Simulation summary

crystal & functional & remark & grain boundary energy [J/m²] \\
\hline
Σ7 (321)[-111] symmetric tilt grain boundary in bcc W & PBEsol & the same calculation in r2SCAN missed its lab check & 2.425 \\
Σ33 [1-10] symmetrical tilt boundary with a (441) boundary plane in f.c.c. aluminum & PBEsol & the same calculation in r2SCAN missed its lab check & 0.513 \\
Σ7 (111) twist grain boundary in fcc Ir & PBEsol & the same calculation in r2SCAN missed its lab check & 0.942 \\
asymmetric 41.0° grain boundary (1 -11 7)/(3 -3 1) (Σ57) in bcc Mo & PBEsol & not checked against measurements & 2.23 \\